Simulation summary

O_N in a stack of (001)-oriented m-HfO2 between (111)-oriented TiN electrodes, 0.8 Å from the electrode's outer plane at interface 1, at a site bonded to 6 Ti, 6.3×10¹³ per cm² / LAK (remark: one site in one model; the defect moves or rebonds away from this site; only its sign was checked against measurements) / change in electron barrier height, ΔΦB,n (positive = higher EWF): 0.08 eV
substitutional Cl at the O site in an amorphous HfO2 stack between TaN(001) electrodes, 2.0 Å from the electrode's outer plane at interface 1, at a site bonded to 3 Hf + 1 Ta, 8.0×10¹³ per cm² / DFT-HSE06 (remark: one site in one model; only its sign was checked against measurements) / change in electron barrier height, ΔΦB,n (positive = higher EWF): -0.27 eV
N vacancy in a TiN(001)/amorphous ZrO2/TiN(001) stack, in the electrode's outer plane at interface 1, at a site bonded to 5 Ti, 8.6×10¹³ per cm² / LAK (remark: one site in one model; the oxide holds a little charge at the Fermi level; only its sign was checked against measurements) / change in electron barrier height, ΔΦB,n (positive = higher EWF): -0.03 eV